{"compound": "Cu7In3", "space_group": "C2, monoclinic", "system": "uniaxially strained by +2% along [010]", "method": "GGA-PBE", "remark": "doubtful", "uniaxial stress (tension positive) [GPa]": 1.605}
{"compound": "CaZn2Cu3", "space_group": "Cmmm, orthorhombic", "system": "uniaxially strained by +3% along [100]", "method": "r2SCAN meta-GGA", "uniaxial stress (tension positive) [GPa]": 2.400}
{"compound": "copper(II) sulfide", "space_group": "P4_2/mmc, tetragonal", "system": "uniaxially strained by -1.6% along [100]", "method": "GGA-PBEsol", "remark": "doubtful", "uniaxial stress (tension positive) [GPa]": -1.745}
{"compound": "Co4AgCu3", "space_group": "I4/mmm, tetragonal", "system": "uniaxially strained by +2.4% along [001]", "method": "GGA-PBE", "remark": "doubtful", "uniaxial stress (tension positive) [GPa]": 3.056}
{"compound": "Ba3HfTi2O9", "space_group": "Amm2, orthorhombic", "system": "uniaxially strained by +2.4% along [001]", "method": "r2SCAN meta-GGA", "uniaxial stress (tension positive) [GPa]": 4.460}
{"compound": "CuZr", "space_group": "Pm-3m, cubic", "system": "uniaxially strained by +1.6% along [110]", "method": "GGA-PBEsol", "remark": "doubtful", "uniaxial stress (tension positive) [GPa]": 1.125}
{"compound": "MnFe3PdNi3", "space_group": "P4mm, tetragonal", "system": "uniaxially strained by +1% along [110]", "method": "GGA-PBE", "uniaxial stress (tension positive) [GPa]": 1.243}
{"compound": "In2GaAlO6", "space_group": "P-6m2, hexagonal", "system": "+3% [11-20] uniaxial strain, lateral dimensions fixed", "method": "DFT-LDA", "uniaxial stress (tension positive) [GPa]": 8.583}